Computed values

Q: What does r2SCAN give for ScMgIrPt (F-43m)?
A: The Im ε_inter at ħω = 0.5 eV is 140, the Im ε_inter at ħω = 0.75 eV is 86, the Im ε_inter at ħω = 1 eV is 47, the Im ε_inter at ħω = 1.25 eV is 28, the Im ε_inter at ħω = 1.5 eV is 17 and the Im ε_inter at ħω = 2 eV is 11.

Q: What does r2SCAN give for La2Pt2Ge (#71)?
A: The Im ε_inter at ħω = 3 eV is 12 and the Im ε_inter at ħω = 5 eV is 10.

Q: What does r2SCAN give for Ru2GaAs (#123)?
A: The Im ε_inter at ħω = 0.5 eV is 20, the Im ε_inter at ħω = 0.75 eV is 9.2, the Im ε_inter at ħω = 1 eV is 8.0, the Im ε_inter at ħω = 1.25 eV is 10, the Im ε_inter at ħω = 1.5 eV is 12 and the Im ε_inter at ħω = 2 eV is 16.

Q: What does r2SCAN give for Ti3AuCN (P-3m1)?
A: The Im ε_inter at ħω = 3 eV is 11 and the Im ε_inter at ħω = 5 eV is 9.3.

Task: estimate the r2SCAN+rVV10 result for BaSr2AsN (#123).
Answer: Im ε_inter at ħω = 0.5 eV 0.31, Im ε_inter at ħω = 0.75 eV 0.52, Im ε_inter at ħω = 1 eV 0.60, Im ε_inter at ħω = 1.25 eV 1.3, Im ε_inter at ħω = 1.5 eV 2.5 and Im ε_inter at ħω = 2 eV 4.7

Q: What does r2SCAN give for Ba2Sr2Sn15 (#166)?
A: The Im ε_inter at ħω = 3 eV is 13 and the Im ε_inter at ħω = 5 eV is 3.7.

Task: estimate the r2SCAN result for Y2AuAl2 (#127).
Answer: Im ε_inter at ħω = 0.5 eV 53, Im ε_inter at ħω = 0.75 eV 29, Im ε_inter at ħω = 1 eV 18, Im ε_inter at ħω = 1.25 eV 18, Im ε_inter at ħω = 1.5 eV 22 and Im ε_inter at ħω = 2 eV 20

Task: estimate the r2SCAN result for Y6PtZn5 (#65).
Answer: Im ε_inter at ħω = 0.5 eV 44, Im ε_inter at ħω = 0.75 eV 32, Im ε_inter at ħω = 1 eV 27, Im ε_inter at ħω = 1.25 eV 22, Im ε_inter at ħω = 1.5 eV 18 and Im ε_inter at ħω = 2 eV 15

Task: estimate the r2SCAN result for La5Mg4Zn4 (#87).
Answer: Im ε_inter at ħω = 0.5 eV 90, Im ε_inter at ħω = 0.75 eV 62, Im ε_inter at ħω = 1 eV 44, Im ε_inter at ħω = 1.25 eV 36, Im ε_inter at ħω = 1.5 eV 26 and Im ε_inter at ħω = 2 eV 20

Q: What does r2SCAN give for SrLaNi2As2 (#164)?
A: The Im ε_inter at ħω = 0.5 eV is 33, the Im ε_inter at ħω = 0.75 eV is 25, the Im ε_inter at ħω = 1 eV is 15, the Im ε_inter at ħω = 1.25 eV is 9.6, the Im ε_inter at ħω = 1.5 eV is 9.3 and the Im ε_inter at ħω = 2 eV is 13.

Q: What does r2SCAN give for Sc3Te (#123)?
A: The Im ε_inter at ħω = 0.5 eV is 37, the Im ε_inter at ħω = 0.75 eV is 26, the Im ε_inter at ħω = 1 eV is 18, the Im ε_inter at ħω = 1.25 eV is 16, the Im ε_inter at ħω = 1.5 eV is 13 and the Im ε_inter at ħω = 2 eV is 10.

Task: estimate the r2SCAN result for MnFe2 (Cmcm).
Answer: Im ε_inter at ħω = 0.5 eV 39, Im ε_inter at ħω = 0.75 eV 22, Im ε_inter at ħω = 1 eV 15, Im ε_inter at ħω = 1.25 eV 17, Im ε_inter at ħω = 1.5 eV 17 and Im ε_inter at ħω = 2 eV 17

Task: estimate the r2SCAN result for La2Rh4GaSn3 (#115).
Answer: Im ε_inter at ħω = 0.5 eV 70, Im ε_inter at ħω = 0.75 eV 52, Im ε_inter at ħω = 1 eV 33, Im ε_inter at ħω = 1.25 eV 20, Im ε_inter at ħω = 1.5 eV 14 and Im ε_inter at ħω = 2 eV 15

Q: What does r2SCAN give for Ti2RhSi2 (#12)?
A: The Im ε_inter at ħω = 3 eV is 14 and the Im ε_inter at ħω = 5 eV is 9.8.

Task: estimate the r2SCAN result for In3Ga4 (#139).
Answer: Im ε_inter at ħω = 0.5 eV 215, Im ε_inter at ħω = 0.75 eV 72, Im ε_inter at ħω = 1 eV 50, Im ε_inter at ħω = 1.25 eV 50, Im ε_inter at ħω = 1.5 eV 40 and Im ε_inter at ħω = 2 eV 15

Q: What does r2SCAN give for Hf4InC3 (#194)?
A: The Im ε_inter at ħω = 3 eV is 12 and the Im ε_inter at ħω = 5 eV is 9.7.

Q: What does r2SCAN give for Y2Rh3PtGa4 (#115)?
A: The Im ε_inter at ħω = 3 eV is 11 and the Im ε_inter at ħω = 5 eV is 6.1.

Q: What does r2SCAN give for Th2Ni4ZnSi3 (#115)?
A: The Im ε_inter at ħω = 3 eV is 13 and the Im ε_inter at ħω = 5 eV is 12.

Task: estimate the r2SCAN result for Sr3Ni2Sn3 (C2/m).
Answer: Im ε_inter at ħω = 0.5 eV 67, Im ε_inter at ħω = 0.75 eV 40, Im ε_inter at ħω = 1 eV 28, Im ε_inter at ħω = 1.25 eV 24, Im ε_inter at ħω = 1.5 eV 16 and Im ε_inter at ħω = 2 eV 11

Q: What does r2SCAN give for La3IrIn3Ge2 (P-62m)?
A: The Im ε_inter at ħω = 3 eV is 20 and the Im ε_inter at ħω = 5 eV is 7.3.

Task: estimate the r2SCAN result for Li5Sr2Ag5 (Pmmm).
Answer: Im ε_inter at ħω = 3 eV 1.9 and Im ε_inter at ħω = 5 eV 2.7

Q: What does r2SCAN give for EuPd3 (#221)?
A: The Im ε_inter at ħω = 3 eV is 15 and the Im ε_inter at ħω = 5 eV is 9.3.

Task: estimate the r2SCAN result for W3RuIr2 (P4/mmm).
Answer: Im ε_inter at ħω = 0.5 eV 60, Im ε_inter at ħω = 0.75 eV 24, Im ε_inter at ħω = 1 eV 20, Im ε_inter at ħω = 1.25 eV 26, Im ε_inter at ħω = 1.5 eV 33 and Im ε_inter at ħω = 2 eV 26

Task: estimate the r2SCAN result for Sr2In3Sn2 (#12).
Answer: Im ε_inter at ħω = 3 eV 10 and Im ε_inter at ħω = 5 eV 4.4